First-principles data

Task: estimate the HSE06+D3 result for Zr2PdS6 (P-1).
Answer: calculated lowest direct band-gap energy E_dir 1.752 eV and hole eff. mass (directional harmonic avg.) 0.781 m0

Q: What does mBEEF give for Cu2CrSe4 (C2)?
A: The D(E) averaged from about 0.4 eV below to about 0.4 eV above EF is 0.504 states/eV per atom, the spin polarization near the Fermi level is 49.07 % and the largest local magnetic moment (spin contribution) is 1.401 μ_B.

Task: estimate the HSEsol result for BaAgZn6 (P4/mmm).
Answer: calculated band gap Eg 0.00 eV

As measured, MgS (Fm-3m) has a formation enthalpy of -346 kJ/mol (298.15 K).
Task: estimate the PET-OMat-S (machine-learned potential) result for B4 magnesium monosulfide.
Answer: formation energy from the elements -1.43 eV/atom